Simulation summary

| Compound | Space group | Method | n | n_max − n_min | measured |
|---|---|---|---|---|---|
| tetragonal CsInSnTe4 | #82 | r²SCAN, of the electrons alone, at long wavelengths | 2.423 | 0.416 | - |
| α-BaZr(PO4)2 | - | r²SCAN, of the electrons alone, at long wavelengths | 1.700 | 0.029 | - |
| Na3PO4 | R3c | r²SCAN, of the electrons alone, at long wavelengths | 1.505 | 0.001 | Na3PO4 (P-421c): refractive index 1.493 (at 589 nm, least principal value) |
| orthorhombic ordered Sr0.5Ca0.5TiO3 | #26 | r²SCAN, of the electrons alone, at long wavelengths | 2.334 | 0.042 | - |
| monoclinic Th3O4Br4 | #12 | r²SCAN, of the electrons alone, at long wavelengths | 1.909 | 0.104 | - |
| rhombohedral strontium orthovanadate | #166 | r²SCAN, of the electrons alone, at long wavelengths | 1.895 | 0.012 | - |
| tetragonal SmBi(AsO4)2 | #82 | r²SCAN, of the electrons alone, at long wavelengths | 2.081 | 0.034 | - |
| orthorhombic lanthanum polyphosphate | #20 | r²SCAN, of the electrons alone, at long wavelengths | 1.629 | 0.055 | LaP3O9 (amorphous): refractive index 1.6 (at 546.1 nm) |